Computed values

gas-phase dissociation Ni(EtCp)F → NiF + EtCp
functional: ωB97M-V//ωB97X-D3(BJ)
remark: not checked against measurements
dissociation energy at 0 K: 3.51 eV

OsOF2 + F channel of gas-phase OsOF3 dissociation
functional: CCSD(T)//ωB97X-D3(BJ)
remark: not checked against measurements; some of this molecule's thresholds have a large triples correction
dissociation energy at 0 K: 3.51 eV

vapor-phase Si(NH2) splitting into one silicon atom and NH2
functional: B2GP-PLYP-D3(BJ)//ωB97X-D3(BJ)
remark: not checked against measurements
dissociation energy at 0 K: 4.34 eV

the gas-phase dissociation SnH2(NCMe) → SnH(NCMe) + H, NCMe: acetonitrile
functional: CCSD(T)//ωB97X-D3(BJ)
remark: not checked against measurements
dissociation energy at 0 K: 2.71 eV

loss of OH from Sn(OH)3 to give Sn(OH)2 in the gas phase
functional: B2GP-PLYP-D3(BJ)//ωB97X-D3(BJ)
remark: not checked against measurements
dissociation energy at 0 K: 1.70 eV

the gas-phase dissociation OsCl3 → OsCl2 + Cl
functional: ωB97M-V//ωB97X-D3(BJ)
remark: not checked against measurements
dissociation energy at 0 K: 2.94 eV

VCl3 + I channel of gas-phase VCl3I dissociation
functional: r²SCAN-D4//ωB97X-D3(BJ)
remark: not checked against measurements
dissociation energy at 0 K: 2.12 eV

loss of OH from CF3COOH to give CF3CO in the gas phase, parent molecule: trifluoroacetic acid
functional: PBE0-D3(BJ)//ωB97X-D3(BJ)
remark: not checked against measurements
dissociation energy at 0 K: 4.63 eV

gas-phase dissociation GaCl(NMe2) → GaCl + NMe2
functional: r²SCAN-D4//ωB97X-D3(BJ)
remark: not checked against measurements
dissociation energy at 0 K: 0.84 eV

loss of NCO from AlCl2(NCO) to give AlCl2 in the gas phase
functional: PBE0-D3(BJ)//ωB97X-D3(BJ)
remark: not checked against measurements
dissociation energy at 0 K: 5.03 eV

the gas-phase dissociation InMePh → InPh + CH3
functional: B2GP-PLYP-D3(BJ)//ωB97X-D3(BJ)
remark: not checked against measurements
dissociation energy at 0 K: 0.94 eV

reaction CH3CF=CH2(g) → CH3CFCH(g) + H(g), parent molecule: 2-fluoropropene
functional: r²SCAN-D4//ωB97X-D3(BJ)
remark: not checked against measurements
dissociation energy at 0 K: 4.69 eV

the gas-phase dissociation ZrMeF2 → ZrF2 + CH3
functional: PBE0-D3(BJ)//ωB97X-D3(BJ)
remark: not checked against measurements; a ground state's spin is unsure
dissociation energy at 0 K: 3.15 eV

loss of NH3 from Ni(CO)2(NH3) to give Ni(CO)2 in the gas phase
functional: ωB97M-V//ωB97X-D3(BJ)
remark: not checked against measurements
dissociation energy at 0 K: 0.88 eV

loss of SH from Ta(SH)2 to give Ta(SH) in the gas phase
functional: CCSD(T)//ωB97X-D3(BJ)
remark: not checked against measurements; a ground state's spin is unsure
dissociation energy at 0 K: 3.98 eV

the gas-phase dissociation SiF4(py) → SiF3(py) + F, py: pyridine
functional: ωB97M-V//ωB97X-D3(BJ)
remark: not checked against measurements
dissociation energy at 0 K: 5.67 eV